First-principles data

formula & symmetry & case & method & bulk modulus K [GPa] \\
\hline
Rb2NaYF6 & Fm-3m & on the lattice of Cs2NaYF6 & DFT (PBE) & 23 \\
Mo₂WNbSe₈ & Pmm2, #25 & - & GFN1-xTB (tight binding) & 50 \\